Within r²SCAN, BaAgPb2F8 in #2 is found to have a nearest neighbours (Ag–F) of 2.09 Å, a nearest neighbours (Pb–F) of 2.38 Å and a nearest neighbours (Ba–F) of 2.60 Å. Cs2KLaCl6 in #14 was studied in r2SCAN+rVV10, where its nearest neighbours (La–Cl) equals 2.77 Å, its nearest neighbours (K–Cl) equals 3.01 Å and its nearest neighbours (Cs–Cl) equals 3.46 Å. Within r2SCAN+U, La2CuNiO6 in #148 is found to have a nearest neighbours (Ni–O) of 1.91 Å, a nearest neighbours (Cu–O) of 1.99 Å and a nearest neighbours (La–O) of 2.45 Å. Within r²SCAN, LiAgPa2S6 in R3 is found to have a nearest neighbours (Li–S) of 2.57 Å, a nearest neighbours (Ag–S) of 2.64 Å and a nearest neighbours (Pa–S) of 2.64 Å. Within r²SCAN, ThNi2H2 in #191 is found to have a nearest neighbours (Ni–H) of 1.74 Å and a nearest neighbours (Th–H) of 2.50 Å. Within r2SCAN+rVV10, CaPb3Br8 in R-3m is found to have a nearest neighbours (Ca–Br) of 2.92 Å and a nearest neighbours (Pb–Br) of 3.03 Å. L12 HfAl3 in #221 was studied in r²SCAN, where its nearest neighbours (Hf–Al) equals 2.87 Å. Y3Al4Si2 in #189 was studied in r²SCAN, where its nearest neighbours (Al–Si) equals 2.68 Å, its nearest neighbours (Al–Al) equals 2.73 Å and its nearest neighbours (Y–Al) equals 2.84 Å.